{"compound": "SrCuSn3", "space_group": "No. 65", "method": "DFT-r2SCAN", "net spin moment [μB/atom]": 0.00}
{"compound": "Zn7Ni8SnO16", "space_group": "No. 166", "method": "r²SCAN+U", "net spin moment [μB/atom]": 0.00}